Calculated properties

SrSn2Si2 (space group P-3m1) | MACE-MPA-0 (machine-learned potential) | lowest optical phonon at the zone centre (negative if imaginary) 67.76 cm⁻¹
CSi3 (space group R3m, no. 160) | PET-OMAD-S (machine-learned potential) (remark: without LO-TO splitting) | highest zone-center phonon 723 cm-1